* titanium carbide (TiC) in No. 225, vacancy-assisted Cd migration, on Ti's site, paired with a vacancy of Ti: PBEsol on r²SCAN geometries (remark: not checked against measurements) Eb(solute–vacancy), with Eb > 0 for attraction 2.75 eV
* tantalum diboride (TaB2) in No. 191, vacancy-assisted Rh migration, on Ta's site, paired with a vacancy of Ta: r²SCAN (remark: not checked against measurements; the ideal crystal is unstable in this method) Eb(solute–vacancy), with Eb > 0 for attraction -0.03 eV